DFT results

* amorphous In-Ga-Zn-O (In:Ga:Zn = 1:3:6), Zn atom (bonded to 3 O; to 4 O without the defect; 1.99 Å from the defect) at an O vacancy holding one H (charge -1; as H on metal; the missing O was bonded to 1 In, 1 Ga and 2 Zn; nearest metals Zn at 1.5 Å, Ga at 1.7 Å, Zn at 2.0 Å, In at 2.6 Å and Ga at 3.5 Å): r²SCAN (remark: not checked against measurements; a learned potential made the glass; metals trap two of the electrons, and in HSE06 such forms are almost never as stable as charge +1; without the cell's charged background, about 0.2 eV higher per unit of positive charge; with the core hole its sign may differ) initial-state Zn 1s binding-energy shift (relative to its element's mean in the defect-free film) 0.47 eV, initial-state Zn 1s binding-energy shift (relative to the same atom without the defect) 0.84 eV
* a-InZnO (In:Zn = 1:2), Zn atom (bonded to 4 O; 3.69 Å from the defect) at interstitial H (charge -1; as H on metal; nearest metals Zn at 1.8 Å, In at 1.9 Å, In at 2.3 Å, Zn at 2.8 Å and Zn at 3.2 Å): r²SCAN (remark: not checked against measurements; a learned potential made the glass; usually not the lowest form at this charge; includes a lasting rearrangement of the glass; without the cell's charged background, about 0.2 eV higher per unit of positive charge; with the core hole its sign may differ) initial-state Zn 1s binding-energy shift (relative to its element's mean in the defect-free film) 0.02 eV, initial-state Zn 1s binding-energy shift (relative to the same atom without the defect) -0.08 eV
* a-GaZnO (Ga:Zn = 1:5), Zn atom (bonded to 5 O; 3.64 Å from the defect) at an O vacancy holding one H (charge +1; as H on metal; the missing O was bonded to 4 Zn; nearest metals Zn at 1.9 Å, Zn at 2.0 Å, Zn at 2.0 Å, Zn at 2.4 Å and Zn at 3.1 Å): r²SCAN (remark: not checked against measurements; a learned potential made the glass; without the cell's charged background, about 0.2 eV higher per unit of positive charge; with the core hole its sign may differ) initial-state Zn 1s binding-energy shift (relative to its element's mean in the defect-free film) 0.02 eV, initial-state Zn 1s binding-energy shift (relative to the same atom without the defect) -0.09 eV
* a-GaZnO (Ga:Zn = 1:2), Zn atom (bonded to 5 O; 2.94 Å from the defect) at an O vacancy holding two H (charge +2; as one H on metal and a hydroxyl; the missing O was bonded to 4 Zn; nearest metals Zn at 1.8 Å, Zn at 1.9 Å, Zn at 2.1 Å, Zn at 2.4 Å and Zn at 3.4 Å): r²SCAN (remark: not checked against measurements; a learned potential made the glass; without the cell's charged background, about 0.2 eV higher per unit of positive charge; with the core hole its sign may differ) initial-state Zn 1s binding-energy shift (relative to its element's mean in the defect-free film) -0.36 eV, initial-state Zn 1s binding-energy shift (relative to the same atom without the defect) 0.22 eV
* amorphous InGaZnO4 generated with a cooling rate of 3 K/ps, Zn atom (bonded to 4 O; 3.73 Å from the defect) at an O vacancy with one H 3.7 Å away (charge -1; as H on metal; the missing O was bonded to 1 In, 1 Ga and 2 Zn; the metals nearest to the vacant site are Ga at 1.2 Å, Ga at 1.7 Å, Ga at 2.8 Å, Zn at 3.0 Å and In at 3.3 Å): r²SCAN (remark: not checked against measurements; a learned potential made the glass; it may ionize in a larger cell; metals trap two of the electrons, and in HSE06 such forms are almost never as stable as charge +1; without the cell's charged background, about 0.2 eV higher per unit of positive charge; with the core hole its sign may differ) initial-state Zn 1s binding-energy shift (relative to its element's mean in the defect-free film) 0.00 eV, initial-state Zn 1s binding-energy shift (relative to the same atom without the defect) -0.16 eV
* amorphous In-Ga-Zn oxide (In:Ga:Zn = 1:1:4), Zn atom (bonded to 4 O; 3.87 Å from the defect) at an O vacancy holding one H (charge -1; as H on metal; the missing O was bonded to 1 In and 3 Zn; nearest metals Zn at 1.7 Å, Zn at 1.9 Å, Zn at 2.0 Å, In at 2.4 Å and Zn at 3.6 Å): r²SCAN (remark: not checked against measurements; a learned potential made the glass; it may ionize in a larger cell; metals trap two of the electrons, and in HSE06 such forms are almost never as stable as charge +1; includes a lasting rearrangement of the glass; without the cell's charged background, about 0.2 eV higher per unit of positive charge; with the core hole its sign may differ) initial-state Zn 1s binding-energy shift (relative to its element's mean in the defect-free film) 0.06 eV, initial-state Zn 1s binding-energy shift (relative to the same atom without the defect) -0.28 eV
* a-InZnO (In:Zn = 1:1), Zn atom (bonded to 4 O; 3.94 Å from the defect) at an O vacancy with one H 2.3 Å away (charge -1; as H on metal; the missing O was bonded to 1 In and 3 Zn; the metals nearest to the vacant site are In at 1.9 Å, Zn at 2.0 Å, Zn at 2.2 Å, Zn at 2.2 Å and In at 3.0 Å): r²SCAN (remark: not checked against measurements; a learned potential made the glass; it may ionize in a larger cell; metals trap two of the electrons, and in HSE06 such forms are almost never as stable as charge +1; without the cell's charged background, about 0.2 eV higher per unit of positive charge; with the core hole its sign may differ) initial-state Zn 1s binding-energy shift (relative to its element's mean in the defect-free film) 0.15 eV, initial-state Zn 1s binding-energy shift (relative to the same atom without the defect) -0.02 eV
* amorphous In-Ga-Zn oxide (In:Ga:Zn = 3:2:1), Zn atom (bonded to 6 O; 3.59 Å from the defect) at interstitial H (charge -1; as H on metal; nearest metals In at 1.8 Å, In at 2.2 Å, Zn at 2.8 Å, In at 3.2 Å and Ga at 3.4 Å): r²SCAN (remark: not checked against measurements; a learned potential made the glass; usually not the lowest form at this charge; without the cell's charged background, about 0.2 eV higher per unit of positive charge; with the core hole its sign may differ) initial-state Zn 1s binding-energy shift (relative to its element's mean in the defect-free film) -0.19 eV, initial-state Zn 1s binding-energy shift (relative to the same atom without the defect) -0.14 eV
* amorphous In-Ga-Zn-O (In:Ga:Zn = 2:1:3), Zn atom (bonded to 4 O; to 5 O without the defect; 2.28 Å from the defect) at an O vacancy (charge +2; the missing O was bonded to 2 In and 1 Zn; nearest metals Zn at 2.3 Å, In at 2.3 Å, In at 2.8 Å, In at 3.1 Å and In at 3.2 Å): r²SCAN (remark: not checked against measurements; a learned potential made the glass; without the cell's charged background, about 0.2 eV higher per unit of positive charge; with the core hole its sign may differ) initial-state Zn 1s binding-energy shift (relative to its element's mean in the defect-free film) -0.20 eV, initial-state Zn 1s binding-energy shift (relative to the same atom without the defect) 0.24 eV
* amorphous In-Ga-Zn oxide (In:Ga:Zn = 1:3:2), Zn atom (bonded to 4 O and 1 H; to 4 O without the defect; 1.81 Å from the defect) at interstitial H (charge -1; as H on metal; nearest metals Ga at 1.8 Å, Zn at 1.8 Å, Zn at 2.8 Å, In at 2.9 Å and Ga at 3.1 Å): r²SCAN (remark: not checked against measurements; a learned potential made the glass; usually not the lowest form at this charge; without the cell's charged background, about 0.2 eV higher per unit of positive charge; with the core hole its sign may differ) initial-state Zn 1s binding-energy shift (relative to its element's mean in the defect-free film) 0.35 eV, initial-state Zn 1s binding-energy shift (relative to the same atom without the defect) 0.11 eV
* a-GaZnO (Ga:Zn = 5:1), Zn atom (neighbours O at 1.92, 1.95, 1.98 and 2.04 Å; nearest metal Ga at 2.90 Å), quenched structure 7, no defects: r²SCAN (remark: not checked against measurements; a learned potential made the glass) initial-state Zn 1s binding-energy shift (relative to its element's mean in the defect-free film) 0.20 eV
* amorphous In-Ga-Zn-O (In:Ga:Zn = 4:1:1), Zn atom (neighbours O at 1.93, 1.98, 2.00 and 2.40 Å; H at 1.69 Å; nearest metal Ga at 2.92 Å; 1.69 Å from the defect) at interstitial H (charge -1; as H on metal; nearest metals Zn at 1.7 Å, In at 1.8 Å, Ga at 2.8 Å, In at 3.3 Å and In at 3.4 Å): r²SCAN (remark: not checked against measurements; a learned potential made the glass; usually not the lowest form at this charge; without the cell's charged background, about 0.2 eV higher per unit of positive charge; with the core hole its sign may differ) initial-state Zn 1s binding-energy shift (relative to its element's mean in the defect-free film) 0.69 eV, initial-state Zn 1s binding-energy shift (relative to the same atom without the defect) 0.49 eV